Calculated properties

Calculations on BiSb₃Te₆ [No. 160] with r2SCAN+rVV10 yield an electron effective mass m* of 0.19 m₀.

With r2SCAN+U+rVV10, we obtain for Mn₃Sb₂O₄I₄ [No. 64] an electron effective mass m* of 1.90 m₀.

With r²SCAN, we obtain for SrSbO₂I [No. 63] an electron effective mass m* of 0.69 m₀.

Calculations on LiInCl₄ [No. 12] with r2SCAN+rVV10 yield an electron effective mass m* of 0.53 m₀.